{"compound": "InAlP2", "space_group": "P-4m2", "system": "+1.5% isotropic strain within the (100) plane", "method": "DFT-PBEsol", "remark": "without LO-TO splitting", "highest zone-center phonon [cm-1]": 416}
{"compound": "Ca2Cu2AsSb", "space_group": "P-6m2", "system": "+1.2% isotropic strain within the (10-10) plane", "method": "DFT-r2SCAN", "volume [Å³/atom]": 22.0}
{"compound": "Sn2Pb2SeTe3", "space_group": "R3m", "method": "rVV10", "computed band gap [eV]": 0.32}
{"compound": "Mg4ZnO5", "space_group": "I4/m", "method": "DFT-PBEsol", "formation energy [eV/atom]": -2.49}
{"compound": "SnPb3STe3", "space_group": "Pmm2", "method": "DFT-HSE06", "electron effective mass [m_e]": 0.25}
{"compound": "Cd2Sn2SeTe3", "space_group": "R3m", "method": "DFT-r2SCAN", "lowest optical phonon at the zone centre (negative if imaginary) [cm⁻¹]": 24.96}
{"compound": "NiCu4", "space_group": "I4/m", "method": "DFT-PBEsol", "remark": "without LO-TO splitting", "highest zone-center phonon [cm-1]": 250}
{"compound": "Bi3AsSe6", "space_group": "R3m", "system": "-1% biaxial strain in the (0001) plane", "method": "HSE06+D3(BJ)", "computed smallest direct gap [eV]": 0.618}
{"compound": "GaAlNP", "space_group": "P3m1", "method": "PET-OMat-S (machine-learned potential)", "elastic constant C44 [GPa]": 41.73, "Poisson's ratio (Hill average)": 0.275, "Vickers hardness (empirical estimate) [GPa]": 7.857, "longitudinal speed of sound in a polycrystal [km/s]": 6.740, "transverse speed of sound in a polycrystal [km/s]": 3.753, "elastic Debye temperature [K]": 494.6}
{"compound": "MnNi7", "space_group": "Fm-3m", "system": "-0.75% isotropic strain within the (001) plane", "method": "DFT-HSE06", "volume [Å³/atom]": 11.3}
{"compound": "VPd2Au", "space_group": "P4/mmm", "method": "vdW-DF3-opt1", "lowest optical phonon at the zone centre (negative if imaginary) [cm⁻¹]": 74.21}
{"compound": "CsKPdC2", "space_group": "P3m1", "method": "rev-vdW-DF2", "formation energy [eV/atom]": 0.02}
{"compound": "La2Zn3", "space_group": "P-3m1", "method": "DFT-PBEsol", "density of states within about 0.2 eV of the Fermi level [states/eV per atom]": 0.670, "shear modulus (Hill average) [GPa]": 30.66, "Young's modulus (Hill average) [GPa]": 73.86, "elastic constant C11 [GPa]": 89.67, "elastic constant C12 [GPa]": 28.56, "elastic constant C13 [GPa]": 22.80}
{"compound": "rock-salt TiN", "space_group": "Fm-3m", "system": "+2.4% biaxial (111) strain at constant perpendicular cell length", "method": "MEAM (force field)", "energy relative to the unstrained cell [meV/atom]": 20.72, "mean in-plane stress, positive in tension [GPa]": 13.66}
{"compound": "LiVI3", "space_group": "P6_3/mmc", "method": "DFT-r2SCAN", "remark": "not the ground state", "magnetic moment [μB/atom]": 0.60}
{"compound": "InGa3Te3Se", "space_group": "P3m1", "system": "-1.5% isotropic strain within the (0001) plane", "method": "r²SCAN+D3(BJ)", "strain normal to the (0001) plane [%]": 0.819}